Simulation summary

| Formula | Space group | Functional | Rms displacement along one axis at 0 K (Rb) [Å] | Rms displacement along one axis at 0 K (Br) [Å] | Rms displacement along one axis at 0 K (O) [Å] |
|---|---|---|---|---|---|
| orthorhombic Br1 O4 Rb1 | Pnma | r2SCAN | 0.058 | 0.050 | 0.083 |